First-principles data

* α-cristobalite SiO2(101) with 2.4 OSiMe3 and 2.4 OH per nm², O atom (in a molecule with no bond to the surface; bonded to C; accepting an H bond from O) of intact adsorbed EtCOOH, coverage 0.61 per nm²: r2SCAN+rVV10 (remark: one of several forms of this termination; at best metastable, as a reacted form is lower) oxygen–carbon bond length 1.22 Å, H···A hydrogen-bond length (accepted from O) 1.74 Å, height relative to the topmost heavy atom of the surface before adsorption -1.7 Å
* bare MgO(100) surface, O atom (bonded to C and Ti, and to Mg of the surface; one of 4 alike) of intact adsorbed Ti(OiPr)4, surface coverage 0.57 nm⁻²: r2SCAN+rVV10 oxygen–carbon bond length 1.42 Å, oxygen–titanium bond length 1.92 Å, r(O_ads–Mg_surf) 2.25 Å, height relative to the topmost heavy atom of the surface before adsorption 2.3 Å
* aminated monoclinic HfO2(001) with 3.8 × 10¹⁴ cm⁻² bridging NH2 and 3.8 × 10¹⁴ cm⁻² bridging OH, O atom (in C5HF6O2; bonded to C, and to Hf of the surface) of reacted hexafluoroacetylacetone (enol) (split into C5HF6O2 (on Hf) and H (on O)), surface coverage 0.95 nm⁻²: r2SCAN+rVV10 (remark: the surface is metastable, as it has a lower form; other products may be lower) oxygen–carbon bond length 1.26 Å, r(O_ads–Hf_surf) 2.28 Å, height relative to the topmost heavy atom of the surface before adsorption 0.9 Å
* monoclinic ZrO2(001) hydroxylated to 7.5 bridged OH groups/nm², O atom (in C5H7O2; bonded to C; accepting 2 H bonds from O) of reacted acetylacetone (enol) (split into C5H7O2 (on Zr) and H (on O)), surface coverage 0.93 nm⁻²: r2SCAN+rVV10 (remark: other products may be lower) oxygen–carbon bond length 1.26 Å, min. accepted H-bond length (H···A, donor O) 1.60 Å, height relative to the topmost heavy atom of the surface before adsorption 2.1 Å
* clean (111) facet of bixbyite-structured In2O3, O atom (bonded to C, and to 2 In of the surface) of intact adsorbed HCOOH, surface coverage 0.56 nm⁻²: r2SCAN+rVV10 (remark: at best metastable, as a reacted form is lower; a bond of the surface opens) oxygen–carbon bond length 1.43 Å, shortest O–In_surf bond distance 2.17 Å, largest O(adsorbate)–In(surface) bond distance 2.19 Å, height relative to the topmost heavy atom of the surface before adsorption 0.1 Å
* pristine Rh(111), O atom (in CO; bonded to C) of the adsorbed product of the step Ni(CO)4 → Ni(CO)3* + CO*, surface coverage 1.01 nm⁻²: r2SCAN+rVV10 (remark: the product may have lower forms) oxygen–carbon bond length 1.18 Å, height relative to the topmost heavy atom of the surface before adsorption 2.6 Å
* bare β-Si3N4(10-10), O atom (bonded to C, and to Si of the surface) of intact adsorbed acetic acid, coverage 0.76 per nm²: r2SCAN+rVV10 (remark: at best metastable, as a reacted form is lower; a bond of the surface opens) oxygen–carbon bond length 1.50 Å, r(O_ads–Si_surf) 1.64 Å, height relative to the topmost heavy atom of the surface before adsorption 2.0 Å
* pristine Pt(111), O atom (in CH2O; bonded to C, and to 2 Pt of the surface) of the adsorbed product of the step OMe* → H2C=O* + H* (earlier: OMe is adsorbed alone), surface coverage 0.94 nm⁻²: r2SCAN+rVV10 (remark: the program warned about the relaxation's electronic state; the product may have lower forms) oxygen–carbon bond length 1.38 Å, r(O_ads–Pt_surf) 2.18 Å, height relative to the topmost heavy atom of the surface before adsorption 1.7 Å
* hydroxylated (0001) surface of α-Al2O3 with a bridging OH density of 15.3 nm⁻², O atom (in C3NiO3; bonded to C; one of 3 alike) of the adsorbed product of the step Ni(CO)4 → Ni(CO)3* + CO, surface coverage 0.73 nm⁻²: r2SCAN+rVV10 (remark: the product may have lower forms) oxygen–carbon bond length 1.15 Å, height relative to the topmost heavy atom of the surface before adsorption 3.0 Å
* NH2-, OH- and NH-terminated amorphous Si2N2O (1.7, 3.4 and 3.4 per nm², respectively), O atom (bonded to C, and to Si of the surface; accepting an H bond from O) of intact adsorbed acetone, surface coverage 0.85 nm⁻²: r2SCAN+rVV10 (remark: one small patch, and a learned potential made the glass; the surface is metastable, as it has a lower form) oxygen–carbon bond length 1.43 Å, r(O_ads–Si_surf) 1.70 Å, H···A hydrogen-bond length (accepted from O) 1.89 Å, height relative to the topmost heavy atom of the surface before adsorption -0.4 Å